DFT results

## rhombohedral K₃TaSeTe₃ (space group R3m)
PBEsol results
calculated band gap Eg: 1.25 eV